Simulation summary

[HSE06] wurtzite GaN, interstitial W (W_i), charge +1, spin 1/2, about Cs symmetry, nucleus: Ga with 4 N at 1.88 to 1.96 Å, 3.51 Å from the atom with the most spin: ⁶⁹Ga nuclear quadrupole coupling eQV_zz/h = 15.8 MHz, quadrupolar asymmetry parameter η_Q = 0.47, spin density integrated over the atom's Voronoi cell = 0.005 electrons, PAW-sphere s spin population of the atom = 0.003 electrons, site-projected net spin of p character (PAW sphere) = 0.004 electrons